{"compound": "TaYN2O", "space_group": "Pmc2_1, #26", "system": "neutral V_Y center, 40-atom supercell, referenced to the pure elements", "method": "SevenNet-0 (machine-learned potential)", "defect formation energy [eV]": 7.87}
{"compound": "MgNbZn2", "space_group": "P4/mmm", "system": "neutral Zn vacancy, 32-atom cell, from the pure elements", "method": "GGA-PBEsol", "defect formation energy [eV]": 1.39}
{"compound": "CaSnN2", "space_group": "I-42d", "system": "neutral Ca interstitial, 32-atom cell, from the pure elements", "method": "r²SCAN+SOC", "remark": "doubtful: it includes the strain energy of another functional's geometry", "defect formation energy [eV]": 2.30}
{"compound": "ZrMgNa2Se4", "space_group": "P2/m, #10", "system": "neutral V_Zr center, 32-atom supercell, referenced to the pure elements", "method": "GGA-PBEsol", "remark": "doubtful", "defect formation energy [eV]": 7.73}
{"compound": "Zn3Cd3S2Se4", "space_group": "P3m1, #156", "system": "neutral Se_S center (next to 4 Cd), 48-atom supercell, referenced to the pure elements", "method": "PET-OMat-S+D3(BJ) (machine-learned potential)", "defect formation energy [eV]": 0.35}
{"compound": "Cu2ZnSiSe3Te", "space_group": "Cm", "system": "neutral Zn-on-Si antisite, 32-atom cell, from the pure elements", "method": "mBEEF", "remark": "doubtful: it includes the strain energy of another functional's geometry", "defect formation energy [eV]": 0.02}
{"compound": "NiPdScMg", "space_group": "F-43m, #216", "system": "neutral Pd_Sc center, 32-atom supercell, referenced to the pure elements", "method": "r²SCAN+rVV10", "defect formation energy [eV]": 1.01}
{"compound": "NiSrGe2", "space_group": "P2/m, #10", "system": "neutral V_Ge center (site 3 of 3), 32-atom supercell, referenced to the pure elements", "method": "PET-OMat-S (machine-learned potential)", "defect formation energy [eV]": 1.58}
{"compound": "CsK2Cu3Sb2", "space_group": "R-3m", "system": "neutral Cs vacancy, 32-atom cell, from the pure elements", "method": "GGA-PBEsol", "remark": "doubtful", "defect formation energy [eV]": 1.73}
{"compound": "SnSi11", "space_group": "P31m, #157", "system": "neutral H_i center, Si-rich environment, 36 atoms per supercell", "method": "r²SCAN", "remark": "doubtful: it includes the strain energy of another functional's geometry", "defect formation energy [eV]": 1.49}
{"compound": "WTa3Zr2C6", "space_group": "P-3m1, #164", "system": "neutral O_i center, 36-atom supercell, referenced to the pure elements", "method": "AM05", "remark": "doubtful: it includes the strain energy of another functional's geometry", "defect formation energy [eV]": 1.15}
{"compound": "TaCrCa2O6", "space_group": "C2/m, #12", "system": "neutral V_Cr center, 40-atom supercell, referenced to the pure elements", "method": "r²SCAN+rVV10", "remark": "not the ground state", "defect formation energy [eV]": 8.94}
{"compound": "Mo2Ti6SiC3", "space_group": "C2, #5", "system": "neutral Si_C center (next to 1 Mo and 5 Ti), 24-atom supercell, referenced to the pure elements", "method": "OFR2", "remark": "doubtful: it includes the strain energy of another functional's geometry", "defect formation energy [eV]": 2.03}
{"compound": "In5CoY", "space_group": "P4/mmm, #123", "system": "neutral V_Co center, 28-atom supercell, referenced to the pure elements", "method": "HSE", "remark": "doubtful: it includes the strain energy of another functional's geometry", "defect formation energy [eV]": 0.06}
{"compound": "NiLaGe", "space_group": "P6_3/mmc, #194", "system": "neutral V_La center, 24-atom supercell, referenced to the pure elements", "method": "HSE", "remark": "doubtful: it includes the strain energy of another functional's geometry", "defect formation energy [eV]": 4.99}
{"compound": "Cu2RuO5", "space_group": "C2/m, #12", "system": "neutral Cu_Ru center, 32-atom supercell, referenced to the pure elements", "method": "r²SCAN", "defect formation energy [eV]": 3.42}
{"compound": "Ga6Se5S", "space_group": "P3m1, #156", "system": "neutral Se_i center, 36-atom supercell, referenced to the pure elements", "method": "PET-OMat-S (machine-learned potential)", "remark": "doubtful: it includes the strain energy of another functional's geometry", "defect formation energy [eV]": 2.04}
{"compound": "SnCd4GeO8", "space_group": "C2/m, #12", "system": "neutral Ge_i center, 28-atom supercell, referenced to the pure elements", "method": "PET-OMat-S+D3(BJ) (machine-learned potential)", "defect formation energy [eV]": 1.20}
{"compound": "ZnZrY", "space_group": "Cmcm, #63", "system": "neutral Zr_i center, 36-atom supercell, referenced to the pure elements", "method": "SOGGA", "remark": "doubtful: it includes the strain energy of another functional's geometry", "defect formation energy [eV]": 2.17}
{"compound": "Pb3Sn2S3Se2", "space_group": "Cm", "system": "neutral Se vacancy (next to 6 Pb), 30-atom cell, from the pure elements", "method": "r²SCAN+SOC", "remark": "doubtful: it includes the strain energy of another functional's geometry", "defect formation energy [eV]": 2.10}
{"compound": "AlNbHf2", "space_group": "Cmcm, #63", "system": "neutral Nb_Hf center, 32-atom supercell, referenced to the pure elements", "method": "GGA-PBEsol", "defect formation energy [eV]": 0.10}
{"compound": "Pb3SrS4", "space_group": "Cmmm, #65", "system": "neutral V_Sr center, 32-atom supercell, referenced to the pure elements", "method": "GGA-PBEsol", "defect formation energy [eV]": 5.96}
{"compound": "Ni2PdWGe2", "space_group": "P4mm, #99", "system": "neutral B_i center, 24-atom supercell, referenced to the pure elements", "method": "OFR2", "remark": "doubtful: it includes the strain energy of another functional's geometry", "defect formation energy [eV]": 0.85}
{"compound": "Ga4Rh3", "space_group": "R-3m, #166", "system": "neutral V_Rh center (11-fold site), Rh-rich environment, 28 atoms per supercell", "method": "HSE", "remark": "doubtful: it includes the strain energy of another functional's geometry", "defect formation energy [eV]": 1.62}
{"compound": "SnPt2S2Se4", "space_group": "P3m1", "system": "neutral Se vacancy (site 2 of 4), 36-atom cell, from the pure elements", "method": "rVV10", "defect formation energy [eV]": 1.94}
{"compound": "WV2CrN4", "space_group": "P-6m2, #187", "system": "neutral v_V center, 32-atom supercell, referenced to the pure elements", "method": "PET-OMat-S (machine-learned potential)", "defect formation energy [eV]": 2.73}
{"compound": "Ca2Au4InAl3", "space_group": "P-4m2", "system": "neutral Al vacancy (5-fold site), 30-atom cell, from the pure elements", "method": "r²SCAN", "remark": "doubtful", "defect formation energy [eV]": 1.40}
{"compound": "W2MoN3", "space_group": "P1", "system": "neutral W vacancy (site 3 of 3), 36-atom cell, from the pure elements", "method": "r²SCAN+SOC", "remark": "doubtful: it includes the strain energy of another functional's geometry", "defect formation energy [eV]": -2.27}
{"compound": "Y5CS5", "space_group": "P-1", "system": "neutral Y vacancy (site 3 of 3), 33-atom cell, from the pure elements", "method": "MACE-MPA-0 (machine-learned potential)", "defect formation energy [eV]": 4.18}
{"compound": "MnGdSi", "space_group": "P4/nmm, #129", "system": "neutral V_Si center, 24-atom supercell, referenced to the pure elements", "method": "HSE", "remark": "doubtful: it includes the strain energy of another functional's geometry", "defect formation energy [eV]": 2.42}
{"compound": "SnCdGeO5", "space_group": "C2/c, #15", "system": "neutral V_O center (site 1 of 3), 32-atom supercell, referenced to the pure elements", "method": "BEEF-vdW", "remark": "doubtful: it includes the strain energy of another functional's geometry", "defect formation energy [eV]": 3.22}
{"compound": "MoNbO4", "space_group": "I-4m2, #119", "system": "neutral Nb_Mo center, 30-atom supercell, referenced to the pure elements", "method": "GGA-PBEsol", "defect formation energy [eV]": -2.28}